DFT results

Compound & Symmetry & Case & Method & Remark & Result \\
\hline
gas-phase reaction P(NiPr2)3 → PH(NiPr2)2 + iPrN=CMe2 & - & - & r²SCAN-D4//PBE0-D3(BJ) & not checked against measurements & reaction enthalpy at 298 K 48.2 kJ/mol \\
EtOH adsorbed on amorphous SiO2 with 4.1 Si-CH3 per nm² & - & coverage 0.69 × 10¹⁴ cm⁻², molecular state & HSE06-D3//r²SCAN+rVV10 & not checked against measurements; one small patch, and a learned potential made the glass & adsorption energy (negative if bound) -0.53 eV \\
surface reaction CH$_3$N(CH$_2$)CH$_3$_ads → CH$_3$N(CH)CH$_3$_ads + H_ads on single-crystal Ir(111) & - & - & harmonic transition-state theory on RPBE//rev-vdW-DF2 & - & log10 of the forward rate constant in s⁻¹ (200 °C) 8.8; log10 of the forward rate constant in s⁻¹ (300 °C) 9.5; log10 of the forward rate constant in s⁻¹ (400 °C) 10.0; log10 of the backward rate constant in s⁻¹ (300 °C, per site at unit coverages) 6.7 \\
TiB2 & P6/mmm & H trapped at a vacancy of B & RPBE on rescaled r²SCAN geometries & not checked against measurements & log10 of the vacancies per host atom needed to trap half of the H (100 °C) -23.8; log10 of the vacancies per host atom needed to trap half of the H (400 °C) -13.6; log10 of the vacancies per host atom needed to trap half of the H (800 °C) -8.9 \\
sodium- and scandium-codoped wurtzite ZnO, with 4.17% and 4.17% of cation sites occupied, respectively & - & zero stress, one Zn$_{44}$Na$_2$Sc$_2$O$_{48}$ special quasirandom structure (SQS) & HSE06 & this method missed its lab check & calculated band gap (counting any defect levels) 2.63 eV \\
amorphous indium gallium zinc oxide with an atomic ratio of In:Ga:Zn = 3:2:1 & - & In atom (bonded to 6 O; 2.76 Å from the defect) at interstitial H (charge +1; as a hydroxyl; nearest metals Ga at 2.4 Å, Ga at 2.7 Å, In at 2.8 Å, Ga at 3.1 Å and Ga at 3.4 Å) & r2SCAN & such values missed their lab check, which had only other elements; a learned potential made the glass; the sign means little, as η is near 1 & quadrupole coupling C_Q of ¹¹⁵In 124 MHz; field-gradient asymmetry η 0.99 \\
the reaction MoHCp2* → MoCp2* + H* on Si-terminated Mo3Si(110) & - & - & harmonic transition-state theory on r²SCAN+rVV10//rev-vdW-DF2 & the same calculation in rev-vdW-DF2 missed its lab check on barriers & log10 of the forward rate constant in s⁻¹ (200 °C) 8.2; log10 of the forward rate constant in s⁻¹ (300 °C) 9.3; log10 of the forward rate constant in s⁻¹ (400 °C) 10.0; log10 of the backward rate constant in s⁻¹ (300 °C, per site at unit coverages) 9.3 \\
gaseous In(iPr)2 & - & name: diisopropylindium & ωB97M-V//ωB97X-D3(BJ) & - & change in the cation's energy on relaxing from the neutral's geometry -0.90 eV; change in the anion's energy on relaxing from the neutral's geometry -0.39 eV \\